DFT results

Task: estimate the PBE result for Cd6SSe2Te3 [C2, #5] (remark: doubtful: the result may have an error that comes from the set-up or the analysis).
Answer: average Cd-site bond length (first coordination sphere) 2.915 angstrom

Q: What does PBEsol give for ordered SnCd2Se1.5Te1.5 [Cm, #8]?
A: The average Cd-site bond length (first coordination sphere) is 2.919 angstrom.